First-principles data

Q: What does DFT (PBEsol) give for Li substituting for Si in Hf₅Si₃ (space group P6₃/mcm) (substitution level 1/12)?
A: The density of states N(E) averaged over approximately EF ± 0.4 eV is 0.540 states/eV per atom.

Q: What does r2SCAN+SOC give for the (0001) surface of Pd2SnSe3 (space group P-3m1) (10.0 Å film)?
A: The density of states N(E) averaged over approximately EF ± 0.2 eV is 0.601 states/eV per atom.

Q: What does Stillinger-Weber (force field) give for the Cd₄HgS₄Se(100) surface (space group Imm2) (8.3 Å thick film)?
A: The surface formation energy is 0.83 J/m².

Q: What does r2SCAN+SOC give for CaRh₂Si₂ (space group I4/mmm)?
A: The density of states N(E) averaged over approximately EF ± 0.2 eV is 0.296 states/eV per atom.

Q: What does vdW-DF2 give for the Pt₄CuGa(100) surface (space group C2/m) (22.0 Å thick film)?
A: The density of states N(E) averaged over approximately EF ± 0.2 eV is 0.578 states/eV per atom.

Q: What does HSE06 hybrid DFT give for the silver aluminum telluride(100) surface (space group Pmn2₁) (8.8 Å thick film)?
A: The surface formation energy is 0.17 J/m².

Task: estimate the SCAN result for a neutral Ge vacancy in GeSi₅ (space group P2) (simulation box of 48 atoms).
Answer: theoretical energy separation between the highest filled and lowest empty states 0.000 eV

Task: estimate the HSE06 hybrid DFT result for a neutral Br vacancy in Fr₂PdBr₆ (space group Fm3̄m) (relative to the pure elements, supercell of 36 atoms) (remark: doubtful: it includes the strain energy of another functional's geometry).
Answer: defect formation enthalpy ΔHf 0.54 eV

Task: estimate the r2SCAN meta-GGA result for Mo substituting for Nb in Nb3In (space group Pm-3n) (1 in 24).
Answer: cell parameter a 5.298 Å, average distance from the dopant site to its 14 nearest neighbors 3.064 Å and atomic volume change ΔΩ/Ω0 -0.478 %

Task: estimate the r2SCAN meta-GGA result for the La₂Ni(110) surface (space group C2/m) (3.5 Å thick film).
Answer: work function 2.32 eV

Task: estimate the r2SCAN+D3(BJ)-ATM result for the Ta₂NbAsP₂(010) surface (space group Amm2) (5.0 Å thick film).
Answer: surface formation energy 2.69 J/m²

Task: estimate the vdW-DF2 result for a neutral vanadium vacancy in Nb₇V (space group I4/mmm) (simulation box of 32 atoms).
Answer: density of states N(E) averaged over approximately EF ± 0.4 eV 1.428 states/eV per atom

Task: estimate the r2SCAN meta-GGA result for Mo₉Pt₂Ag (space group P2/m).
Answer: density of states N(E) averaged over approximately EF ± 0.4 eV 0.745 states/eV per atom

Task: estimate the HSE03 result for the face-centered cubic iridium(311) surface (6.9 Å thick film) (remark: doubtful: it includes the strain energy of another functional's geometry).
Answer: surface formation energy 3.21 J/m²

Q: What does HSE06+D3 give for a 2D form of In₂Ga₆Se₇S (space group Cm) (2 layers thick)?
A: The theoretical direct gap Eg,dir is 2.393 eV.

Q: What does PET-OMat-S (machine-learned potential) give for NiAuSn4 (space group P4/mmm)?
A: The compression modulus is 68 GPa.

Q: What does r2SCAN+D4 give for the CdHg₂Zn₂Se₅(100) surface (space group I4̄m2) (4.2 Å thick film)?
A: The IP is 5.59 eV.

Task: estimate the HSE06 hybrid DFT result for N substituting for O (next to 2 Ca and 2 Hf) in orthorhombic calcium hafnate (substitution level 1/24).
Answer: theoretical largest energy gap near the Fermi level 2.806 eV, theoretical energy separation between the highest filled and lowest empty states 2.446 eV, total magnetic moment per cell 1 Bohr magnetons and maximum atom-resolved spin moment 0.712 Bohr magnetons

Q: What does DFT (PBEsol) give for a (10-10) film of ScPd2Sn (about 12 Å thick (on the ordered crystal's own axes), with Ag for the outermost Pd)?
A: The theoretical band gap Eg is 0.00 eV.

Task: estimate the HSE06 hybrid DFT result for N substituting for S in Nb₃S (space group C2) (substitution level 1/8).
Answer: density of states N(E) averaged over approximately EF ± 0.4 eV 0.447 states/eV per atom

Task: estimate the WC result for a neutral Ti vacancy (site 1 of 4) in Ti₅Nb₃C₄ (space group Cm) (simulation box of 24 atoms).
Answer: density of states N(E) averaged over approximately EF ± 0.4 eV 0.635 states/eV per atom

Task: estimate the HSE06 hybrid DFT result for ordered Hf₀.₂₅Ti₀.₇₅Se₂ (space group P1).
Answer: ΔEf -1.10 eV/atom

Q: What does evGW0@r2SCAN give for ordered Hf₀.₅Zr₀.₅O₂ (space group I4₁md)?
A: The theoretical largest energy gap near the Fermi level is 6.215 eV and the theoretical energy separation between the highest filled and lowest empty states is 6.215 eV.

Task: estimate the optPBE-vdW result for a sheet of CrPO5 (space group P4/n) (1 layer).
Answer: magnetic moment per atom 0.14 μB/atom

Q: What does PET-OMat-S (machine-learned potential) give for HgZn3S3Te (space group P3m1)?
A: The ΔEf is -0.50 eV/atom.

Q: What does DFT (PBEsol) give for Cr substituting for Nb in A15 Nb3Pt (space group Pm-3n) (1 in 24)?
A: The substitutional energy is 0.73 eV.

Q: What does DFT-LDA give for Hf₂Ni₂AlSb (space group Fdd2)?
A: The theoretical largest energy gap near the Fermi level is 0.497 eV and the theoretical energy separation between the highest filled and lowest empty states is 0.497 eV.

Q: What does r2SCANh give for neutral interstitial He in Cs₂LiMnH₆ (space group P3̄) (simulation box of 30 atoms) (remark: doubtful)?
A: The theoretical largest energy gap near the Fermi level is 2.092 eV.

Q: What does r2SCAN meta-GGA give for Cd₃Zn₂Se₃Te₂ (space group P1)?
A: The theoretical largest energy gap near the Fermi level is 0.902 eV and the theoretical energy separation between the highest filled and lowest empty states is 0.902 eV.

Task: estimate the HSE12 result for the (100) surface of MgGa2GeN4 (space group I-42m) (11.4 Å film).
Answer: electron affinity 5.54 eV

Q: What does optPBE-vdW give for a neutral Ga vacancy (next to 2 As and 2 Sb) in In₂Ga₃As₄Sb (space group Cm) (simulation box of 30 atoms)?
A: The theoretical energy separation between the highest filled and lowest empty states is 0.000 eV.

Q: What does DFT (PBEsol) give for Sc3PdGa2 (space group P4/mmm)?
A: The C33 is 118.7 GPa, the C44 is 62.58 GPa, the VRH Poisson's ratio is 0.321, the polycrystalline longitudinal sound velocity is 5.032 km s⁻¹, the speed of sound (shear waves, polycrystal) is 2.586 km s⁻¹ and the elastic-constant Debye temperature TD is 329.5 K.